DFT results

According to DFT-PBE, the (100) surface of lautite (CuAsS) (11.4 Å thick film) has an ionisation energy of 4.39 eV.
At the TPSS level, an atomically thin sheet of H2CdO2 shows an ionisation energy of 4.39 eV.
At the hybrid DFT (HSE06) level, the (110) surface of hafnium silicate (space group F-43m) (8.8 Å thick film) shows an ionisation energy of 6.74 eV.
At the DFT-PBEsol level, the (100) surface of LaSi2TaO8 (space group I-4m2) (10.3 Å thick film) shows an ionisation energy of 6.99 eV.